DFT results

[GFN1-xTB (tight binding)] monoclinic Ti5CN4 in C2/m, monoclinic: lowest zone-center optical phonon frequency (negative if imaginary) = 134.7 cm⁻¹
[LDA] monoclinic HfSi2O6 in C2, monoclinic: cell volume per atom = 13 Å³ per atom
[r2SCAN] trigonal HfTiTaN3 in P-3m1, trigonal, +0.75% (0001) biaxial strain: electronic DOS in a window of about ±0.4 eV centered on the Fermi energy = 0.371 states/eV per atom
[PBEsol] trigonal CdZn5OTe5 in P3m1, trigonal: ρ_calc = 5.787 g cm⁻³, nearest-neighbor distance averaged over all atoms = 2.483 Å, a-axis length = 4.221 Å, cell parameter along the c axis = 20.33 Å, mean bond length between the O site and its 4 nearest neighbours = 2.307 Å